Calculated properties

| Formula | Space group | System | Functional | Remark | Result |
|---|---|---|---|---|---|
| Sm2Ce2C2I2Br3 | C2/m | - | HSE06 | 4f levels left out | calculated Eg 0.00 eV |
| InAu3Mg5 | P6_3/mcm | - | r2SCAN | - | maximum ρλ over the transport axes 16.4 ×10⁻¹⁶ Ω m² |
| Sc3MnRb3Te8 | R-3m | - | r2SCAN+rVV10 | - | plasma frequency ωp 1.83 eV; rms Fermi velocity ⟨v_F²⟩^(1/2) 4.36 ×10⁵ m/s; ρ0λ product 65.6 ×10⁻¹⁶ Ω m²; minimum plasma frequency 0.26 eV; largest intraband plasma frequency 2.23 eV; product of resistivity and electron mean free path along the most favourable axis 44.0 ×10⁻¹⁶ Ω m² |
| MgRhCuIn | F-43m | - | r2SCAN | - | ⟨V_Bader⟩(Mg) 5.5 Å3; ⟨V_Bader⟩(Rh) 23.1 Å3; ⟨V_Bader⟩(Cu) 16.2 Å3; ⟨V_Bader⟩(In) 17.9 Å3 |
| GaIrHf | P-62m | - | r2SCAN | - | magnetization M 0.02 μB per atom |
| ZrAg3CsSe4 | P-43m | - | r2SCAN+rVV10 | - | nearest-neighbour Zr–Se distance 2.51 Å; nearest-neighbour Ag–Se distance 2.77 Å; nearest-neighbour Cs–Se distance 3.23 Å |
| Sn2AlCaBa2 | Ibam | - | r2SCAN | - | ⟨V_Bader⟩(Ba) 34.1 Å3; ⟨V_Bader⟩(Ca) 16.1 Å3; ⟨V_Bader⟩(Al) 21.4 Å3; ⟨V_Bader⟩(Sn) 52.3 Å3 |
| PdMnSc2 | P4/mmm | - | r2SCAN | - | unscreened Drude ħω_p 5.23 eV; unscreened plasma energy (minimum over polarisation directions) 5.01 eV; lowest plasmon frequency 12.64 eV; localised surface plasmon Q factor (−ε1/ε2) for 633 nm light 0.61; absorptance averaged over the solar spectrum in the opaque limit 42 %; visible light transmittance of a 10 nm film 46 % |
| MgSr2BaO | P4/mmm | - | r2SCAN+rVV10 | - | wavelength at the reflectance minimum 580 nm; R_min at the reflectivity dip 34 % |
| Mo2KSbO8 | P-1 | - | r2SCAN | - | heat of formation -2.03 eV/atom |
| Ag5NiMg6 | Immm | - | r2SCAN | - | ⟨V_Bader⟩(Mg) 6.1 Å3; ⟨V_Bader⟩(Ni) 26.9 Å3; ⟨V_Bader⟩(Ag) 28.8 Å3 |
| MgZrIrCu | F-43m | 193Ir Mössbauer spectrum | r2SCAN | - | δ(Ir) relative to metallic Ir 1.88 mm/s; electric quadrupole splitting at the iridium nucleus 0.00 mm/s |
| MoSrTlF6 | P-31c | - | r2SCAN+U | - | 6s orbital population per Tl atom (occupied states) 1.9; band center ε_6s − E_VBM of occupied Tl states -3.01 eV; 6p orbital population per Tl atom (occupied states) 0.3; band center ε_6p − E_VBM of occupied Tl states -4.51 eV; 4d orbital population per Mo atom (occupied states) 3.9; band center ε_4d − E_VBM of occupied Mo states -2.45 eV |
| Ir3Sc2Si4 | Cmce | - | r2SCAN | - | real part of the relative permittivity at 633 nm 1.0; ε″(633 nm) 15 |
| Al6AgTi | P-6m2 | - | r2SCAN | - | DOS at EF 0.38 per eV per atom |
| C6H22Cl7N4Rh | C2/c | - | r2SCAN+rVV10 | - | hole eff. mass (c direction) 19 m0; hole mass along the b-axis 42 m0 |
| Sc2YSe | Cmcm | - | r2SCAN | - | heat of formation -0.90 eV/atom |
| Ga6ZnAg3 | P-3m1 | - | r2SCAN | - | L* 93; a* 0.00; b* (CIELAB color) 0.00; colour coordinate C* (CIELAB) 0.00 |
| BaSnO3 | Pnma | - | r2SCAN | - | m*_DOS (electrons) 0.44 m0; electron effective density of states (Nc) at 300 K 7.2e+18 per cm³; spacing of the two lowest CBs 0.75 eV; effective mass of holes 3.8 m0; density of states effective mass of holes 9.2 m0; effective density of states for holes at T = 300 K 7.1e+20 per cm³ |
| MnY2S4 | Cmc2_1 | - | r2SCAN | - | VB1–VB2 splitting in the spin channel of the VBM 0.02 eV |
| SrCaFeNbO6 | F-43m | - | r2SCAN+U | - | VB1–VB2 splitting in the spin channel of the VBM 0.00 eV |
| HfGeTe | P4/nmm | - | r2SCAN | - | Hf 5d PDOS at EF (states/eV/Hf atom) 0.36; Ge 4s PDOS at EF (states/eV/Ge atom) 0.021; Ge 4p PDOS at EF (states/eV/Ge atom) 0.13; Te 5s PDOS at EF (states/eV/Te atom) 0.007; Te 5p PDOS at EF (states/eV/Te atom) 0.070 |
| Ti3Mg2YS8 | R-3m | - | r2SCAN | - | basal-plane hole effective mass 2.7 m0 |
| Mo6RbSe7 | R-3 | - | r2SCAN | - | heat of formation -0.74 eV/atom |